Crystal	Symmetry	Functional	Result
SrIrAl	P4/nmm	DFT-r2SCAN	mean atoms-in-molecules (AIM) charge on Sr 1.28 e; mean atoms-in-molecules (AIM) charge on Ir -3.17 e; mean atoms-in-molecules (AIM) charge on Al 1.88 e
SnNi₉Cr₂	P4/mmm	DFT-r2SCAN	mean atoms-in-molecules (AIM) charge on Cr 0.85 e; mean atoms-in-molecules (AIM) charge on Ni -0.25 e; mean atoms-in-molecules (AIM) charge on Sn 0.57 e
Ba₄SiBr₄	C2/m	r2SCAN+rVV10	mean atoms-in-molecules (AIM) charge on Ba 1.36 e; mean atoms-in-molecules (AIM) charge on Si -2.14 e; mean atoms-in-molecules (AIM) charge on Br -0.83 e
InCuHf₄C₂	P6̄m2	DFT-r2SCAN	mean atoms-in-molecules (AIM) charge on Hf 1.66 e; mean atoms-in-molecules (AIM) charge on Cu -1.23 e; mean atoms-in-molecules (AIM) charge on In -0.94 e; mean atoms-in-molecules (AIM) charge on C -2.24 e
PaKN₂	R3̄m	DFT-r2SCAN	mean atoms-in-molecules (AIM) charge on K 0.77 e; mean atoms-in-molecules (AIM) charge on Pa 2.51 e; mean atoms-in-molecules (AIM) charge on N -1.64 e
double perovskite MoMnSr₂O₆	P2₁/c	r2SCAN+U	mean atoms-in-molecules (AIM) charge on Sr 1.64 e; mean atoms-in-molecules (AIM) charge on Mn 1.58 e; mean atoms-in-molecules (AIM) charge on Mo 2.88 e; mean atoms-in-molecules (AIM) charge on O -1.29 e
Pt₃Ni₄Co	C2/m	DFT-r2SCAN	mean atoms-in-molecules (AIM) charge on Co 0.40 e; mean atoms-in-molecules (AIM) charge on Ni 0.24 e; mean atoms-in-molecules (AIM) charge on Pt -0.45 e
Al₅Ni₃Zr₂	Cmc2₁	DFT-r2SCAN	mean atoms-in-molecules (AIM) charge on Zr 1.43 e; mean atoms-in-molecules (AIM) charge on Ni -3.02 e; mean atoms-in-molecules (AIM) charge on Al 1.24 e
La₅AsS₅	C2/m	r2SCAN+rVV10	mean atoms-in-molecules (AIM) charge on La 1.74 e; mean atoms-in-molecules (AIM) charge on As -1.77 e; mean atoms-in-molecules (AIM) charge on S -1.39 e
LaSb₂P	Pm	r2SCAN+rVV10	mean atoms-in-molecules (AIM) charge on La 1.67 e; mean atoms-in-molecules (AIM) charge on Sb -0.23 e; mean atoms-in-molecules (AIM) charge on P -1.21 e
RhCa₂SrBa	P4/mmm	DFT-r2SCAN	mean atoms-in-molecules (AIM) charge on Ba 0.57 e; mean atoms-in-molecules (AIM) charge on Sr 1.00 e; mean atoms-in-molecules (AIM) charge on Ca 1.02 e; mean atoms-in-molecules (AIM) charge on Rh -3.47 e
PtPd₃Ba₃	C2/m	DFT-r2SCAN	mean atoms-in-molecules (AIM) charge on Ba 1.19 e; mean atoms-in-molecules (AIM) charge on Pd -0.87 e; mean atoms-in-molecules (AIM) charge on Pt -0.98 e